Computed values

## Ti2SiSn in Pmn21
PBE results
ΔH_f: -0.38 eV per atom

## PtPd2 in P-3m1, Cu substituting for Pt, 1 in 9
PBEsol results
remark: doubtful
average DOS within approximately ±0.4 eV of the Fermi level: 1.458 states/eV per atom

## Ti₃CN₂ in P3̄m1, No. 164
TPSS results
average DOS within approximately ±0.4 eV of the Fermi level: 0.359 states/eV per atom

## ordered Cs₀.₇₅Rb₀.₂₅F in Pm3̄m, No. 221, Ba_Rb, 1/4 substitution
PBEsol results
energy of substitution: 0.22 eV

## titanium orthosilicate in P2, No. 3, V_Ti (q = 0) (site 2 of 2), simulation box of 36 atoms
PBE results
average outward displacement of the defect's nearest neighbors: -0.121 Å
max. displacement of host atoms: 0.441 Å

## Ag₄In₂SnSb (silver indium tin antimonide) in Pmm2, No. 25, Ag_Sn (q = 0), simulation box of 32 atoms
PBE results
average DOS within approximately ±0.4 eV of the Fermi level: 0.366 states/eV per atom

## indium nitride(101̄0) surface, film thickness 9.2 Å
PET-OMAD-S (machine-learned potential) results
specific surface energy: 1.32 J m-2

## NiAs-type magnesium telluride
r2SCAN results
a: 4.208 Å
c-axis lattice parameter: 6.865 Å
mass per unit volume: 4.792 g/cc
mean nearest-neighbour (NN) spacing: 2.975 Å
shortest interatomic distance d_min: 2.975 Å
lab value: MgTe (wurtzite, P63mc): density 3.85 g/cm³

## Co2Pd in P-3m1, Ga substituting for Co, under -1% of biaxial strain in the (0001) plane ({111} on the underlying cubic axes), 25% Ga
MS2 results
average DOS within approximately ±0.4 eV of the Fermi level: 0.740 states/eV per atom
spin polarization near E_F: -38.77 %
net spin magnetic moment per cell: 5.433 μ_B
highest spin moment of any atom: 1.893 μ_B

## Pt2SSeTe2 in P3m1
PBEsol results
compression modulus: 73 GPa

## γ-platinum dibismuthide, V_Bi (q = 0) (site 1 of 3), 27-atom supercell, Pt-rich conditions
MACE-MPA-0 (machine-learned potential) results
formation energy E_f: 0.77 eV

## intermetallic TaMn(100) surface in Cmmm, No. 65, film thickness 9.6 Å
PBE results
specific surface energy: 2.28 J m-2